We ran SevenNet-0 (machine-learned potential) on Y2Pd2O5 [P42/m] and found that its single-crystal elastic constant C44 is 28.13 GPa, its maximum zone-centre phonon frequency ω_max of the modelled cell is 553.3 cm^-1, its Poisson's ratio νH in the Hill approximation is 0.362, its isotropic aggregate VP is 5.147 km/s, its vt (polycrystal) is 2.391 km/s and its θD from elastic constants is 342.4 K.

When Y3NiGa3Si2 [P-62m] is calculated with SevenNet-0 (machine-learned potential), the cell volume per atom is 18.9 A^3/atom.

When ordered NiGa0.5Al0.5 [P63/mmc] is calculated with PBEsol, the 300 K lattice-scattering resistivity in the basal plane is 5.719 uOhm cm, the ρc (phonon-limited, 300 K) is 10.42 uOhm cm, the dimensionless electron–phonon coupling λel-ph is 0.216 and the electron MFP at room temperature is 13.84 nm.

When ordered Cd0.5Zn0.5S0.875Se0.125 [P3m1] is calculated with r2SCAN+SOC, the reciprocal of the direction-averaged inverse hole effective mass is 0.444 m_0.